DFT results

We ran G0W0@r2SCAN + r2SCAN relaxation energies on the point defect Wᵢ in 3C-SiC in F4̄3m, no. 216 (remark: a lower state may be missing; spin-orbit coupling matters here, and is left out; less sure for a partly filled d or f shell; not converged with the cell's size; not checked against measurements) and found that its transition level above valence band (+1/0) is 2.08 eV.